[r²SCAN+rVV10] Al1 Cu1 Pt2 (Pmmm), point defect Ag_Cu, 1 in 8: substitution energy = 0.8 eV
[r2SCAN] Ag1 Al3 Cu1 Pt1 (Pmm2): a-axis lattice constant = 4.156 Å, cell parameter along the b axis = 4.167 Å, unit cell dimension c = 5.927 Å
[PET-MAD-S 1.6 (machine-learned potential)] Ga1 Sr1 Zn1 (Imm2) (remark: without LO-TO splitting): highest optical phonon frequency at Γ = 169 cm-1
[HSE06] Cs1 P1 S3 (Immm): a-axis lattice constant = 7.335 Å, cell parameter along the b axis = 9.361 Å, unit cell dimension c = 9.687 Å
[HSE06] Hf3Ta2Ga3 (P63/mcm), Si substituting for Ga, 1 in 12: density of states within about 0.4 eV of the Fermi energy = 0.328 states/eV per atom
[HSE06] NaBaHgSb (F-43m), neutral Ba vacancy, 32-atom cell: computed largest gap near E_F = 0.295 eV
[HSE06] F1 Hf9 N5 Zr3 (P1), far pair: density of states within about 0.4 eV of the Fermi energy = 0.391 states/eV per atom
[HSEsol] (11-20)-oriented C4 Mo1 Ti3 surface (R-3m), 7.6 Å film (remark: doubtful: it includes the strain energy of another functional's geometry): surface energy = 3.8 J/m^2
[r2SCAN] Ga1 Ir2 Ti1 (I4/mmm): density of states within about 0.4 eV of the Fermi energy = 0.251 states/eV per atom, shear modulus (VRH average) = 117.2 GPa, Hill-averaged Young's modulus = 304.5 GPa, c11 = 371.2 GPa, c12 = 200.5 GPa, c13 = 187.1 GPa
[r²SCAN+D3(BJ)] Al1 In3 N4 (Pm), point defect V_Al⁰ (site 1 of 2), 32-atom cell, from the pure elements: E_f = 9.2 eV
[PET-OMat-S+D3(BJ) (machine-learned potential)] Ag1 Ca2 P3 Zn2 (P6₃/mmc), point defect Ge_P (4-fold site), 1 in 18: substitution energy = 1.1 eV
[vdW-DF-cx] Ag9AuSn4 (P1), far pair: density of states within about 0.4 eV of the Fermi energy = 0.315 states/eV per atom
[HISS] (001)-oriented Nb1 O4 Rh1 surface (P2/c), 5.1 Å film: computed lowest direct bandgap = 3.272 eV
[PBEsol] TiPt (Pnma), (100) surface, 10.1 Å film: average distance from each atom to its closest neighbor = 2.609 Å, extent of the slab's atomic coordinates along the surface normal = 8.981 Å, shortest interatomic distance = 2.577 Å
[r2SCAN] (10-10)-oriented Ga1 Pd2 Sc1 surface (P6₃/mmc), 11.1 Å film: vacuum work function = 3.7 eV
[LDA] (101)-oriented C1 Ga2 V6 surface (I4/mmm), 8.8 Å film (remark: doubtful: it includes the strain energy of another functional's geometry): surface energy = 2.7 J/m^2